When the neutral N vacancy in Ga2NTi3 [P4132, #213] (24-atom cell, from the pure elements) is calculated with r²SCAN, the formation energy is 4.39 eV.
We ran GGA-PBEsol on Cl6LiRbTe [P312, #149] and found that its formation energy is -1.27 eV/atom.
When N substituting for O (site 2 of 4) in O8SnTi3 [P2, #3] (1 in 32) is calculated with r²SCAN, the net μ_spin per cell is 1 Bohr magnetons and the maximum local spin moment is 0.667 Bohr magnetons.
When AlGaHgSe2Te2 [P1, #1] is calculated with vdW-DF3-opt1, the average electron effective mass is 0.12 m_e.
We ran r²SCAN on a neutral Co vacancy in GdCo2Si2 [I4/mmm] (40-atom cell, from the pure elements) and found that its formation energy is 1.81 eV.
When the (1 1 0) surface of Au5CuSn4 [I4, #79] (11.8 Å film) is calculated with r²SCAN, the average nearest-neighbor distance is 2.701 angstrom, the geometric slab thickness excluding atomic radii is 10.31 angstrom and the shortest interatomic distance d_min is 2.584 angstrom.
We ran HSE on the (1 1 0) surface of Fe4RuZr5 [P4/mmm, #123] (4.5 Å film) and found that its work function is 3.82 eV.
We ran HSE on the (10-10) surface of CaScSe2 [R-3m] (3.4 Å film) (remark: doubtful: it includes the strain energy of another functional's geometry) and found that its surface energy σ is 0.87 J m-2.
When BCuS2 [P21, #4] is calculated with r²SCAN, the bulk modulus K is 66 GPa.
We ran TM on the (11-20) surface of CoMoNi [P3m1, #156] (3.9 Å film) and found that its near-Fermi-level density of states (DOS, window half-width ≈ 0.2 eV) is 1.136 states/eV per atom, its spin polarization ratio near the Fermi energy is -38.43 % and its maximum local spin moment is 1.610 Bohr magnetons.
When Cd4PbTe5 [I4/m, #87] is calculated with r²SCAN, the formation energy is -0.41 eV/atom.
We ran GGA-PBEsol on Pb substituting for Sc (next to 5 Bi and 1 Sb) in Sc4SbBi3 [P2/c] (12.5% Pb) and found that its near-Fermi-level density of states (DOS, window half-width ≈ 0.4 eV) is 0.317 states/eV per atom.
We ran rVV10 on a sheet of NiC4N2H8O4 [C2/m] (2 layers) and found that its E_vac − E_VBM is 5.03 eV.
When the (001) surface of CoAg2Cu2 [I4/mmm] (9.0 Å film) is calculated with GGA-PBEsol, the near-Fermi-level density of states (DOS, window half-width ≈ 0.2 eV) is 0.813 states/eV per atom, the spin polarization ratio near the Fermi energy is -63.60 % and the maximum local spin moment is 1.564 Bohr magnetons.
When the (100) surface of Pb2Sn2S3Te [P-1] (20.7 Å film) is calculated with GGA-PBEsol (remark: doubtful: the cells may differ in a second way, such as a distortion that only some of them made, so their differences needn't come from the stated change), the electron affinity χ is 4.57 eV.
We ran HSE on a neutral Ca vacancy in CaIr2Ge2 [I4/mmm] (25-atom cell, from the pure elements) (remark: doubtful: it includes the strain energy of another functional's geometry) and found that its formation energy is 3.42 eV.
When the (10-10) surface of BaSe3Ta [P63/mmc, #194] (18.4 Å film) is calculated with GGA-PBEsol, the surface energy σ is 0.25 J m-2.
We ran PET-OMat-S (machine-learned potential) on the (101) surface of PdNi4 [I4/mmm] (10.1 Å film) and found that its surface energy σ is 2.08 J m-2.
We ran GGA-PBEsol on the (10-10) surface of Ga4Ge2Sc3 [P-62m, #189] (11.9 Å film) and found that its near-Fermi-level density of states (DOS, window half-width ≈ 0.2 eV) is 0.559 states/eV per atom.
We ran r²SCAN on the (010) surface of Pb5S2Se3 [Immm] (12.1 Å film) and found that its surface energy σ is 0.18 J m-2.
We ran r²SCAN on CdHgIn8Sb8Se2 [Cm] and found that its formation energy is -0.28 eV/atom.
When Au5In2Sb2 [P-3m1, #164] is calculated with GGA-PBEsol, the volume is 21.9 Å^3/atom.
We ran PET-MAD-S 1.6 (machine-learned potential) on a neutral Si-on-Rh antisite in Rh3SiZr2 [R-3m, #166] (24-atom cell, from the pure elements) and found that its formation energy is 0.37 eV.
We ran HSE on a neutral In interstitial in GaIn6N7 [Imm2, #44] (28-atom cell, from the pure elements) (remark: doubtful: it includes the strain energy of another functional's geometry) and found that its formation energy is 6.11 eV.
When the (0 0 1) surface of CdO2Sn [P21/m, #11] (15.3 Å film) is calculated with GGA-PBEsol, the electron affinity χ is 4.30 eV.
When N substituting for O (site 3 of 8) in NbO8Ti3 [Cm, #8] (1 in 24) is calculated with r²SCAN, the ΔE_sub is 2.55 eV.
When Se4Sn2Te2Ti [C2/m, #12] is calculated with r²SCAN+rVV10 (remark: doubtful: it includes the strain energy of another functional's geometry), the formation energy is -0.52 eV/atom.
When a neutral O interstitial in FeMg2O4 [Fddd, #70] (28-atom cell) is calculated with revTPSS, the near-Fermi-level density of states (DOS, window half-width ≈ 0.4 eV) is 0.337 states/eV per atom, the spin polarization ratio near the Fermi energy is 94.59 %, the net μ_spin per cell is 16 Bohr magnetons and the maximum local spin moment is 3.472 Bohr magnetons.
We ran DD-RSH-CAM on wurtzite aluminum nitride and found that its calculated widest DOS gap near the Fermi level EF is 6.670 eV and its calculated HOMO-LUMO energy gap ΔEHL is 6.670 eV. Experimentally, it has a band gap of 6.2 eV (wurtzite, 300 K, direct).
We ran r²SCAN+rVV10 on the neutral Y vacancy in CuNi4P3Y2 [P-4m2, #115] (40-atom cell) and found that its near-Fermi-level density of states (DOS, window half-width ≈ 0.4 eV) is 0.518 states/eV per atom.
We ran r²SCAN on Pt substituting for Cu (next to 2 Al, 8 Cu and 2 Ni) in AlCu6Ni [P4/mmm, #123] (1 in 24) and found that its unit-cell edge length a is 3.631 angstrom, its unit cell dimension c is 7.104 angstrom, its average bond length at the dopant site (12 nearest neighbors) is 2.587 angstrom and its relative variation of the volume per atom is 1.230 %.
We ran GGA-PBEsol on Bi6O12Ta [R-3, #148] (remark: doubtful: a reported test of magnetic order or of stability may not show what is said of it) and found that its near-Fermi-level density of states (DOS, window half-width ≈ 0.4 eV) is 0.422 states/eV per atom.